Formula & Symmetry & Theory & Deformation potential constant E$_1$ for electrons [eV] \\
\hline
CuAu-I ordered InGaAs2 & P-4m2 & strained cells' levels (r2SCAN, without spin-orbit coupling) & 7.3 \\